r2SCAN meta-GGA gives CsB₅O₈ (P2₁/c, no. 14) an n-type DOS effective mass of 0.55 m_e, a conduction band effective density of states Nc at 300 K of 1e+19 cm^-3, a gap to the next-higher conduction band of 0.47 eV, an effective hole mass of 8.5 m_e, a density-of-states mass md* for holes of 10 m_e and a NV (300 K) of 8.2e+20 cm^-3.
r2SCAN+rVV10 predicts that Pb5SnBr12 (C2/m) has a Vzz(Sn) of 2.28 ×10²¹ V/m² and an electric field gradient asymmetry η at the tin nucleus of 0.00.
r2SCAN meta-GGA gives ScMn₂Ge₂ (I4/mmm, no. 139) a magnitude of the Mn quadrupole coupling constant of 11.9 MHz, a highest pure quadrupole resonance frequency of manganese of 3.48 MHz, a Vzz(Ge) of 4.21 ×10²¹ V/m², an electric field gradient asymmetry η at the germanium nucleus of 0.14, a magnitude of the Ge quadrupole coupling constant of 20.0 MHz and a highest pure quadrupole resonance frequency of germanium of 3.32 MHz.
r2SCAN meta-GGA predicts that ZrTiPd₂Cu₂In₂ (P4̄m2, no. 115) has a mean Bader effective charge QB of Zr of 1.58 e, a mean Bader effective charge QB of Ti of 1.42 e, a mean Bader effective charge QB of Pd of -1.16 e, a mean Bader effective charge QB of Cu of -0.49 e and a mean Bader effective charge QB of In of 0.16 e.
r2SCAN meta-GGA predicts that Ti₄Ta₂Nb (P1̄, no. 2) has a volume per atom of 17.6 Å³/atom.
r2SCAN meta-GGA predicts that Zr₆NiSi₂ (P6̄2m, no. 189) has a plasma frequency ωp of 3.02 eV, an rms Fermi velocity ⟨v_F²⟩^(1/2) of 2.67 ×10⁵ m/s, a bulk resistivity × electron mean free path of 15.3 ×10⁻¹⁶ Ω m², a lowest Drude plasma frequency of 1.94 eV, a largest intraband plasma frequency of 4.46 eV and an electrical resistivity times electron mean free path (ρ·λ) for transport along the best axis of 7.34 ×10⁻¹⁶ Ω m².
r2SCAN+rVV10 gives Li₂SrPbBr₆ (R3, no. 146) an electron effective mass of 0.93 m_e.
r2SCAN+rVV10 predicts that B2 BaTe has an average QTAIM atomic volume of Ba of 28.6 Å3 and an average QTAIM atomic volume of Te of 46.1 Å3.
r2SCAN meta-GGA gives NdOs₂B₂ (Fddd, no. 70) a real part of the dielectric function at 633 nm of 5.6 and an imaginary relative permittivity (2nk) at 633 nm of 25.
r2SCAN+rVV10 gives Tl4PoSe5 (I4/m) a spectral extent of optical hyperbolicity of 0.39 eV and a mean interband ε″ (800–2500 nm) of 23.
r2SCAN meta-GGA predicts that Sc₃Sn₇ (Cmmm, no. 65) has an unscreened Drude plasma energy of 3.98 eV, a lowest unscreened intraband plasma energy over electric-field directions of 2.86 eV, an energy of the lowest plasmon mode of 14.23 eV, a plasmonic quality factor −ε1/ε2 at 633 nm of 0.34, a percentage of solar radiation absorbed by an opaque slab of 31 % and a light transmittance τv of a 10 nm layer of 15 %.
r2SCAN meta-GGA gives Sc₅Rh₂ (Ibam, no. 72) a Sc–Rh nearest-neighbor distance of 2.54 Å.
r2SCAN meta-GGA predicts that LaY₂GaC (P4/mmm, no. 123) has a mean Bader effective charge QB of La of 1.35 e, a mean Bader effective charge QB of Y of 1.57 e, a mean Bader effective charge QB of Ga of -2.21 e and a mean Bader effective charge QB of C of -2.27 e.
r2SCAN meta-GGA predicts that FrLi₂I₃ (P4̄m2, no. 115) has a band gap Eg neglecting spin-orbit coupling (r2SCAN) of 4.57 eV.
r2SCAN meta-GGA gives CaAg₃Au₂ (C2/m, no. 12) a volume per atom of 20.0 Å³/atom.
r2SCAN meta-GGA predicts that BaIrCuZn (R3m, no. 160) has an interband part of Im ε(ω) at a photon energy of 0.5 eV of 18, an interband part of Im ε(ω) at a photon energy of 0.75 eV of 12, an interband part of Im ε(ω) at a photon energy of 1 eV of 27, an interband part of Im ε(ω) at a photon energy of 1.25 eV of 24, an interband part of Im ε(ω) at a photon energy of 1.5 eV of 17 and an interband part of Im ε(ω) at a photon energy of 2 eV of 15.